Within LDA on r²SCAN+rVV10 geometries, a free-standing (100) slab of polar orthorhombic (Pca21) Hf0.5Zr0.5O2 with 6 cation layers (polar axis c, Hf and Zr in alternate planes, 1×2 cell, bare, doped with 1 Ca for Hf and 1 O vacancy per 51 Å² cell, dopants in the second cation layer at the face with the lower vacuum level before doping) (remark: not checked against measurements; includes a move of the O vacancy to the surface) is found to have an E_sol per Ca (rocksalt CaO → monoclinic HfO2) of 0.287 eV per Ca and a doping-induced change in the work function difference between faces (initially higher vacuum-level face minus initially lower) of 0.12 eV.